Computed values

Rh(NH2)2Cl + NH3 → Rh(NH2)3 + HCl (gas-phase protonolysis) / ωB97M-V//ωB97X-D3(BJ) (remark: this method missed its lab check on transition metals' reaction enthalpies) / H(products) − H(reactants) at 298 K: 54.7 kJ mol⁻¹ / Gibbs free energy of reaction at 100 °C and 1 bar: 61.7 kJ mol⁻¹ / Gibbs free energy of reaction at 200 °C and 1 bar: 63.1 kJ mol⁻¹ / Gibbs free energy of reaction at 300 °C and 1 bar: 64.3 kJ mol⁻¹ / Gibbs free energy of reaction at 400 °C and 1 bar: 65.3 kJ mol⁻¹
gas-phase oxidative addition Rh(MeCp) + CH3OH → RhH(CH3O)(MeCp) / CCSD(T)//ωB97X-D3(BJ) (remark: the same calculation in ωB97M-V missed its lab check on transition metals' reaction enthalpies) / H(products) − H(reactants) at 298 K: -141.0 kJ mol⁻¹
reaction SiH3N(CH3)2 + CH3CH2OH → SiH2(N(CH3)2)(OCH2CH3) + H2 in the gas phase / PW6B95-D3(BJ)//ωB97X-D3(BJ) / H(products) − H(reactants) at 298 K: -104.9 kJ mol⁻¹
protolytic cleavage of a ligand from NbF5 by CH3C(O)OH yielding Nb(CH3C(O)O)F4 and HF in the gas phase / CCSD(T)//ωB97X-D3(BJ) (remark: the same calculation in ωB97M-V missed its lab check on transition metals' reaction enthalpies) / H(products) − H(reactants) at 298 K: -18.7 kJ mol⁻¹
gas-phase protolysis Cu(dmap)2 + CH3OH → Cu(CH3O)(dmap) + Hdmap, Hdmap: 1-dimethylamino-2-propanol, dmap: 1-dimethylamino-2-propoxide / r2SCAN-D4//ωB97X-D3(BJ) (remark: the same calculation in ωB97M-V missed its lab check on transition metals' reaction enthalpies) / H(products) − H(reactants) at 298 K: 88.2 kJ mol⁻¹
gas-phase reaction Cu(iPr-amd) + Cl → Cu(CH3CH(CH3)NC(CH2)NCH(CH3)CH3) + HCl, iPr-amd: N,N'-diisopropylacetamidinate / r2SCAN-D4//ωB97X-D3(BJ) (remark: the same calculation in ωB97M-V missed its lab check on transition metals' reaction enthalpies) / H(products) − H(reactants) at 298 K: -50.8 kJ mol⁻¹
gas-phase reaction between ZrF4 and SiCl3 yielding ZrF3 and SiCl3F by abstraction / PW6B95-D3(BJ)//ωB97X-D3(BJ) (remark: the same calculation in ωB97M-V missed its lab check on transition metals' reaction enthalpies) / H(products) − H(reactants) at 298 K: 12.5 kJ mol⁻¹
the gas-phase ligand exchange MoF5 + AlI3 → MoF4I + AlFI2 / PW6B95-D3(BJ)//ωB97X-D3(BJ) (remark: not checked against measurements) / H(products) − H(reactants) at 298 K: -44.7 kJ mol⁻¹
SiH2I2 + CH3SH → SiH2ISCH3 + HI (gas-phase protonolysis) / PBE0-D3(BJ)//ωB97X-D3(BJ) / H(products) − H(reactants) at 298 K: 13.9 kJ mol⁻¹
the gas-phase ligand exchange Sc(Me-amd)Cp2 + AlCl3 → Sc(Me-amd)CpCl + AlCpCl2, Me-amd: N,N'-dimethylacetamidinate / ωB97M-V//ωB97X-D3(BJ) (remark: not checked against measurements) / H(products) − H(reactants) at 298 K: 23.0 kJ mol⁻¹ / Gibbs free energy of reaction at 100 °C and 1 bar: 10.9 kJ mol⁻¹ / Gibbs free energy of reaction at 200 °C and 1 bar: 7.8 kJ mol⁻¹ / Gibbs free energy of reaction at 300 °C and 1 bar: 4.7 kJ mol⁻¹ / Gibbs free energy of reaction at 400 °C and 1 bar: 1.7 kJ mol⁻¹
gas-phase reaction between RuF5 and CH3 yielding RuF4 and CH3F by abstraction / CCSD(T)//ωB97X-D3(BJ) (remark: the same calculation in ωB97M-V missed its lab check on transition metals' reaction enthalpies) / H(products) − H(reactants) at 298 K: -224.0 kJ mol⁻¹
vapor-phase ligand metathesis of SiF3CH3 with Al(CH3)3 giving SiF2(CH3)2 and Al(CH3)2F / PW6B95-D3(BJ)//ωB97X-D3(BJ) (remark: not checked against measurements) / H(products) − H(reactants) at 298 K: -49.9 kJ mol⁻¹